Compound & Space group & measured & Method & Intrinsic resistivity at 300 K [μΩ cm] \\
\hline
Cd3Mg3Sc2 & P-4m2, no. 115 & - & PBEsol & 13.4 \\
HgRuCsAs & P4/nmm, no. 129 & - & PBEsol & 37.9 \\
RhMg6Ge2H6 & P-3m1, no. 164 & - & r2SCAN & 54.0 \\
HfSb2 & I4/mcm, no. 140 & - & PBEsol & 58.8 \\
Ti2RuOs & Fm-3m & - & PBEsol & 4.7 \\
Sn2Ca & P6_3mc, no. 186 & - & PBEsol & 48.2 \\
Sc2PS & R-3m & - & r2SCAN & 15.0 \\
SnTi4C3 & R-3m, no. 166 & - & PBEsol & 21.4 \\
CsCl-type HgCa & - & - & PBEsol & 11.1 \\
HfSb & P213 & - & r2SCAN & 21.5 \\
PtTe2 & P-3m1, no. 164 & - & r2SCAN & 33.3 \\
Zr2CO & R-3m, no. 166 & - & PBEsol & 15.1 \\
MgLi2Si & Fm-3m, no. 225 & - & r2SCAN & 23.9 \\
TiYB4 & P6/mmm, no. 191 & - & r2SCAN & 8.1 \\
Os2LuSi2 & I4/mmm, no. 139 & - & PBEsol & 17.3 \\
Tc2WHf & Fm-3m, no. 225 & - & r2SCAN & 10.1 \\
Ni2CaP2 & I4/mmm, no. 139 & - & r2SCAN & 14.1 \\
Al2GaZr & I4/mmm, no. 139 & - & PBEsol & 11.7 \\
HgNi3RbS2 & R-3m, no. 166 & - & PBEsol & 9.6 \\
PdLiH & P4/mmm, no. 123 & - & r2SCAN & 10.7 \\
Sc2HfO & P63/mmc & - & r2SCAN & 71.5 \\
KBaIr4Sb4 & Cmmm & - & r2SCAN & 62.7 \\
Cd4Ni & Im-3m, no. 229 & - & r2SCAN & 22.8 \\
Cd2Hg2LaCs & P-3m1, no. 164 & - & r2SCAN & 59.8 \\
BiAuMg & F-43m, no. 216 & - & r2SCAN & 15.9 \\
B19 IrW & - & - & r2SCAN & 11.8 \\
antiperovskite Sc3InB & Pm-3m & - & PBEsol & 99.8 \\
CoAlSb & F-43m & - & r2SCAN & 10.1 \\
Zr2NH2 & P-3m1, no. 164 & - & PBEsol & 15.1 \\
BiPbAuPt & P3m1, no. 156 & - & r2SCAN & 16.9 \\
Pt2Li & Fd-3m, no. 227 & - & PBEsol & 14.9 \\
rutile OsO2 & - & resistivity 60 μΩ cm (single crystal, 300 K, approximate) & PBEsol & 29.9 \\